Calculated properties

Formula  Symmetry  System  Functional  Remark  Result  measured
ordered Ti₀.₅Zr₀.₅SSe  P3̄m1, no. 164  -  rev-vdW-DF2  -  enthalpy of formation -1.4 eV per atom  -
Al7N2P5  I-4m2  -  PBEsol  -  enthalpy of formation -0.6 eV per atom  -
Ni9AuSi2  P4/mmm  -  PBEsol  -  atomic volume 11 Å3/atom  -
PbHgS₂  P3m1, no. 156  -  PBEsol  -  arithmetic mean of the Voigt and Reuss shear moduli 15.49 GPa; Hill-averaged Young's modulus 42.29 GPa; single-crystal elastic constant C11 79.98 GPa; single-crystal elastic constant C12 35.36 GPa; single-crystal elastic constant C13 39.06 GPa  -
MnFe3Co3Pt  Pmm2  +0.8% biaxial strain in the (010) plane  r2SCAN  -  magnetization M 2.3 Bohr magnetons per atom  -
Pd₃FePt₄  P4/mmm, no. 123  -  HISS  -  magnetization M 0.2 Bohr magnetons per atom  -
molybdite (MoO₃)  -  +1.6% biaxial strain in the (010) plane  r2SCAN+rVV10  -  strain energy Es 1.559 meV atom⁻¹; average in-plane stress (σxx + σyy)/2 (tensile > 0) 1.648 GPa  -
FeCo₉Pt₂  P3m1, no. 156  -  r2SCAN  -  enthalpy of formation 0.0 eV per atom  -
Au₂Mn  I4/mmm, no. 139  -  LDA  -  enthalpy of formation 0.0 eV per atom  -
Sn₃SeTe₂  C2/c, no. 15  -  PBEsol  -  enthalpy of formation -0.3 eV per atom  -
Sc₄PtAg₂Ga  R3̄m, no. 166  -  PET-OMat-S (machine-learned potential)  without LO-TO splitting  ω_max(Γ) 218 cm⁻¹  -
SrCu₂O₂  I4₁/amd, no. 141  -2% biaxial strain in the (100) plane  HSE06  -  calculated energy band gap 3.2 eV  unstrained SrCu2O2 (I41/amd): band gap = 3.3 eV (298 K)
Ca₃Ga₃Si₂SbO₁₄  P321, no. 150  -  LDA  -  calculated energy band gap 3.6 eV  -
Cs2CrClBr5  I4mm  -  PBEsol  -  enthalpy of formation -1.3 eV per atom  -
B2 TaRu  -  -  OFR2  -  mean density of states in a window of roughly ±0.2 eV centred on EF 1.550 states/eV per atom; average electron speed at the Fermi level 3.288 10⁵ m/s  -
Mo₃Co₃Al₂  R32, no. 155  -  N12  -  atomic volume 13 Å3/atom  -